We ran HSE06 + transition-state theory with r2SCAN prefactors on oxygen vacancy in amorphous In<sub>2</sub>O<sub>3</sub> (independent structural model 7 with 180 atoms) (remark: a learned potential made the glass; not checked against measurements; corrected for the glass's own relaxation) and found that its log₁₀(D / cm² s⁻¹) in charge state +2 at 100 °C is -22.0, its log₁₀(D / cm² s⁻¹) in charge state +2 at 200 °C is -17.4, its log₁₀(D / cm² s⁻¹) in charge state +2 at 300 °C is -14.3 and its log₁₀(D / cm² s⁻¹) in charge state +2 at 400 °C is -12.1.
When the aqueous cleavage of the Si-O bond of Si(CH2SiH3)(OH)2-OSiH3 (a cluster model of a low-k film or a silane's monolayer) by acid hydrolysis with H3O⁺ (3 additional explicit H₂O, etchant at 1 mol L⁻¹, associative reaction path) is calculated with ωB97M-V/SMD//B3LYP-D4 (remark: this method missed its lab check; probably too high, as the hydronium must stay beside the bond), the ΔG‡(25 °C, largest rise from reactants or any earlier minimum) is 98.5 kJ mol⁻¹, the common logarithm of the transition-state theory (TST) rate per bond per second in 1 molar etchant at 25 °C is -4.5 and the log k<sub>2</sub> (Eyring, per bond, k<sub>2</sub> in M⁻¹ s⁻¹, 25 °C, infinite dilution) is -4.5.
We ran r2SCAN+rVV10 on Y-doped polar orthorhombic ZrO<sub>2</sub> (Pca2₁) with Y on 6.25% of cation sites and charge-compensating vacancies on 1.56% of O sites ((001) film, +2% biaxial strain, Zr<sub>30</sub>Y<sub>2</sub>O<sub>63</sub> SQS cell, homogeneous polarization switching with polar and spacer layers interchanged) (remark: not checked against measurements) and found that its energy of the switched state referenced to the as-built state, dopants staying on the same sites is 9.4 meV per formula unit and its ferroelectric polarization P<sub>s</sub> along c, half of the total reversal 2P_s is 40.4 μC/cm².
When a Ga atom (bonded to 4 O; 3.83 Å from the defect) at an O vacancy holding one H (charge -1; as H on metal; the missing O was bonded to 2 In and 1 Ga; nearest metals Ga at 1.8 Å, In at 2.2 Å, Zn at 2.7 Å, Ga at 3.0 Å and In at 3.2 Å) in low-density amorphous InGaZnO<sub>4</sub> (4.75 g/cm³) is calculated with r2SCAN (remark: not checked against measurements; a learned potential made the glass; it may ionize in a larger cell; metals trap two of the electrons, and in HSE06 such forms are almost never as stable as charge +1; without the cell's charged background, about 0.2 eV higher per unit of positive charge; with the core hole its sign may differ), the initial-state gallium 1s core-electron binding energy minus its mean value in the film without defects is -0.40 eV and the initial-state contribution to the Ga 1s binding energy shift, referenced to the same atom with no defect present is 0.13 eV.
We ran ωB97M-V//PBE0-D3(BJ) on the gas-phase reaction PH2Et → PH3 + C2H4 (remark: not checked against measurements) and found that its enthalpy of reaction at 298 K is 101.3 kJ mol⁻¹, its Gibbs free energy of reaction at 298 K and 1 bar is 59 kJ mol⁻¹, its Gibbs free energy of reaction at 500 K and 1 bar is 31 kJ mol⁻¹ and its Gibbs free energy of reaction at 700 K and 1 bar is 3 kJ mol⁻¹.
We ran r2SCAN on H at an interstitial site complexed with H at an interstitial site in wurtzite aluminum nitride [P6<sub>3</sub>mc] (ground-state configuration in each charge state) (remark: the pair may not be bound; not checked against measurements) and found that its relaxation volume at charge +2, Fermi level at the top of the valence band is 9.5 Å3, its relaxation volume ΔV<sub>rel</sub> of the +2 charge state, Fermi energy at the conduction band edge is 23.0 Å3, its linear strain dependence of the formation energy under in-plane biaxial tension on (001), defect charge +2, Fermi level pinned at the valence band edge is 13 meV/%, its rate of change of the formation energy with uniaxial-stress tensile strain along [100], q = +2, Fermi energy at the valence band edge, lowest value over orientations is -13 meV/% and its max. dE_f/dε over orientations (uniaxial stress ∥ [100], tensile ε > 0, q = +2, E<sub>F</sub> = E<sub>VBM</sub>) is 13 meV/%.
When the gas-phase dissociative electron attachment e⁻ + AlH2(NEtMe2) → AlH2⁻ + NEtMe2 is calculated with r2SCAN-D4//ωB97X-D3(BJ) (remark: not checked against measurements), the 0 K thermochemical limit for the reaction is 0.29 eV.
When the elementary step SiF<sub>4</sub>* + * → SiF<sub>3</sub>* + F* on Mo<sub>3</sub>Si(110) with Si termination is calculated with harmonic transition-state theory on rev-vdW-DF2 (remark: this method missed its lab check on barriers), the log₁₀ of the forward rate constant k<sub>f</sub> (s⁻¹) at 200 °C is 5.0, the log₁₀ of the forward rate constant k<sub>f</sub> (s⁻¹) at 300 °C is 6.1, the log₁₀ of the forward rate constant k<sub>f</sub> (s⁻¹) at 400 °C is 7.0, the log10 of the reverse rate coefficient in s⁻¹ per surface site at 300 °C, for unit coverages of the reacting species is 2.5 and the log₁₀ of the surface reaction probability per collision from the gas phase at 300 °C is -7.1.
We ran r2SCAN ΔSCF on r2SCAN+rVV10 geometries on a surface Ti atom (bonded to 5 N, and to F of the adsorbate; 0.1 Å below the adsorbate-free surface's top heavy atom) beside reacted hexafluoroacetylacetone (enol) (split into C5H2F5O2 (on Ti) and F (on Ti)) on bare, unpassivated (100) TiN (0.86 nm⁻² coverage) (remark: its lab check passed, but had no case like this; other products may be lower) and found that its Ti 2p3/2 CLS relative to the substrate component is 0.14 eV, its initial-state Ti 2p3/2 chemical shift referenced to the substrate signal is 0.22 eV and its final-state component of the Ti 2p3/2 CLS (referenced to the substrate line) is -0.08 eV.
When NiI<sub>2</sub> adsorbed on NiAl(110) exposing both Al and Ni atoms is calculated with r2SCAN+rVV10//rev-vdW-DF2 (remark: the same calculation in rev-vdW-DF2 missed its lab check), the surface binding energy of the adsorbate, E<sub>b</sub> (negative if bound) is -3.41 eV and the formation energy referenced to solid Ni and gas-phase HI and H<sub>2</sub> is -2.83 eV.
We ran scalar-relativistic r2SCAN on a two-atom system of uncharged K and I in free space (Φ = V/V<sub>C</sub>, with V<sub>C</sub> the bare-nucleus Coulomb repulsion, lowest electronic state found) (remark: not checked against measurements) and found that its φ(r = 0.6 Å) is 0.0424, its φ(r = 0.7 Å) is 0.0298, its φ(r = 0.8 Å) is 0.0219, its φ(r = 0.9 Å) is 0.0165, its φ(r = 1 Å) is 0.0127 and its φ(r = 1.1 Å) is 0.00977.
When the gas-phase reaction Al(tBu)3 + H2O → Al(tBu)2(OH) + isobutane is calculated with transition-state theory on r2SCAN-D4//PBE0-D3(BJ) (remark: not checked against measurements; the reactants first form a complex; the barrier from the reactants' complex may be much higher), the log10 of the rate per molecule in s⁻¹ at a co-reactant partial pressure of 100 Pa and 200 °C is 5.8, the log10 of the rate per molecule in s⁻¹ at a co-reactant partial pressure of 100 Pa and 300 °C is 5.2 and the log10 of the rate per molecule in s⁻¹ at a co-reactant partial pressure of 100 Pa and 400 °C is 4.8.
When interstitial hydrogen in amorphous indium gallium zinc oxide (In:Ga:Zn = 5:1:6) (independent structural model 5 with 162 atoms) is calculated with HISS (remark: a learned potential made the glass; the activation energy is too high, to judge by measurements), the long-range diffusion barrier relative to the most stable site, q = +1 is 1.14 eV.
We ran PW6B95-D3(BJ)//ωB97X-D3(BJ) on the ligand-exchange pathway from SiHCl<sub>3</sub> + SiH(CH<sub>3</sub>)<sub>3</sub> to SiH<sub>2</sub>Cl<sub>2</sub> + SiCl(CH<sub>3</sub>)<sub>3</sub> in the gas phase (remark: not checked against measurements) and found that its activation enthalpy at 298 K relative to the separated reactants on the singlet surface is 144.6 kJ mol⁻¹.
When a Si atom (bonded to 3 O at 1.60 to 1.62 Å and 1 N at 1.72 Å; 0.9 Å into the amorphous SiO2 from the interface) in a stack of nitrided SiO2 on Si0.75Ge0.25(110) strained to Si is calculated with r2SCAN ΔSCF on HSE06 geometries (remark: atoms' shifts narrowly missed their lab check; one small model of the interface; the frozen core made Si's shifts 12% too large in test molecules; includes this model's interface dipole), the Si 2p XPS peak shift toward higher binding energy from the average position inside the Si<sub>0.75</sub>Ge<sub>0.25</sub> is 3.01 eV.
When an O atom (neighbours Ga at 1.82 Å (which has 4 O), Ga at 1.84 Å (4 O), Zn at 2.12 Å (4 O); 2.24 Å from the defect) at an O vacancy (charge +2; the missing O was bonded to 1 Ga and 3 Zn; nearest metals Zn at 1.9 Å, Zn at 2.4 Å, Ga at 2.8 Å, Zn at 3.0 Å and Zn at 3.1 Å) in amorphous 1:3:6 indium-gallium-zinc oxide is calculated with r2SCAN ΔSCF (remark: not checked against measurements; a learned potential made the glass; without the cell's charged background, about 0.2 eV higher per unit of positive charge), the O 1s core-level binding energy shift relative to the O average in the defect-free film is 0.50 eV.